DFT results

* orthorhombic Br3 I1 Mg1 Rb2 (No. 71): r2SCAN+rVV10 nearest neighbours (Mg–Br) 2.65 Å, nearest neighbours (Mg–I) 2.84 Å, nearest neighbours (Rb–Br) 3.35 Å
* tetragonal I5 Li4 Na1 (No. 139): r2SCAN+rVV10 nearest neighbours (Li–I) 2.93 Å, nearest neighbours (Na–I) 3.04 Å
* monoclinic F8 H2 Pb1 Si1 (No. 12): r2SCAN+rVV10 nearest neighbours (H–F) 1.01 Å, nearest neighbours (Si–F) 1.69 Å, nearest neighbours (Pb–F) 2.48 Å
* hexagonal Ag1 Cd3 F20 Zr3 (No. 176): DFT (r2SCAN) nearest neighbours (Zr–F) 2.00 Å, nearest neighbours (Ag–F) 2.10 Å, nearest neighbours (Cd–F) 2.20 Å
* orthorhombic Ca1 In5 Ir2 (No. 71): DFT (r2SCAN) nearest neighbours (Ir–In) 2.62 Å, nearest neighbours (Ca–Ir) 3.51 Å
* hexagonal Au7 I1 P10 (No. 189): DFT (r2SCAN) nearest neighbours (P–P) 2.21 Å, nearest neighbours (Au–P) 2.32 Å, nearest neighbours (Au–I) 3.06 Å
* C16H20ClNO2 (P-1): r2SCAN+rVV10 nearest neighbours (H–N) 1.06 Å, nearest neighbours (C–H) 1.08 Å, nearest neighbours (C–C) 1.37 Å, nearest neighbours (C–O) 1.37 Å, nearest neighbours (H–Cl) 1.92 Å
* monoclinic Ag4 Pd2 Sr3 (No. 12): DFT (r2SCAN) nearest neighbours (Pd–Ag) 2.68 Å, nearest neighbours (Sr–Pd) 3.28 Å, nearest neighbours (Sr–Ag) 3.29 Å
* Ag5Al4 (I4/mmm): DFT (r2SCAN) nearest neighbours (Ag–Al) 2.79 Å
* tetragonal Al8 Pd4 Sr1 (No. 139): DFT (r2SCAN) nearest neighbours (Pd–Al) 2.61 Å, nearest neighbours (Al–Al) 2.66 Å, nearest neighbours (Sr–Al) 3.12 Å
* monoclinic Ge1 La6 S3 Se2 (No. 12): r2SCAN+rVV10 nearest neighbours (La–S) 2.92 Å, nearest neighbours (La–Ge) 2.99 Å, nearest neighbours (La–Se) 3.05 Å
* orthorhombic Ba1 F1 P1 (No. 63): DFT (r2SCAN) nearest neighbours (P–P) 2.29 Å, nearest neighbours (Ba–F) 2.62 Å